DFT results

## amorphous InGaZnO4, Ga atom (bonded to 6 O; to 5 O without the defect; 3.42 Å from the defect) at interstitial H (charge -1; as a hydroxyl; nearest metals Ga at 2.3 Å, In at 2.4 Å, Ga at 2.4 Å, Ga at 2.6 Å and In at 3.0 Å)
r²SCAN results
remark: such values missed their lab check; a learned potential made the glass; metals trap two of the electrons, and in HSE06 such forms are almost never as stable as charge +1; includes a lasting rearrangement of the glass
quadrupole interaction constant C_Q of the ⁷¹Ga nucleus: -18.7 MHz
EFG asymmetry parameter η: 0.12